First-principles data

CuZnAuSiTe4 (#82) | HSE06 | calculated band gap 1.15 eV
Cd2SeS (#115) | r²SCAN | calculated band gap 1.23 eV
Ba6Ru2NH12F (P4/mnc) | HSE06 | calculated band gap 3.28 eV
BiMgCdAlTe2 (#186) | G0W0 with spin-orbit coupling | calculated band gap 0.73 eV
CaGeN2 (#122) | r2SCANh | calculated band gap 4.09 eV
Ca2Te7O16 (#5) | HSE06 | calculated band gap 4.20 eV
MgNi2H4 (#63) | PBEsol | calculated band gap 0.00 eV
W2Re4CN (#187) | PBEsol | calculated band gap 0.00 eV
SrCu4Sn2 (I4/mcm) | r²SCAN | calculated band gap 0.00 eV
ZrBeP2 (#122) | HSE06 | calculated band gap 1.16 eV
ZnP2 (#33) | r2SCANh | calculated band gap 2.19 eV [experiment: ZnP2 (β, monoclinic): band gap = 1.6 eV (single crystal, exciton series limit, exciton absorption series)]
SrZnBiH (#129) | HSE06 (remark: without spin-orbit coupling) | calculated band gap 0.28 eV
Na4SrBi2 (#166) | G0W0 with spin-orbit coupling | calculated band gap 0.60 eV
Cs4SnBr6 (#167) | HSE06 | calculated band gap 4.12 eV
Ba3Sc2Si3Te12 (Ia-3d) | HSE06 | calculated band gap 0.46 eV
LiSrVO4 (#82) | DD-RSH-CAM with spin-orbit coupling | calculated band gap 7.52 eV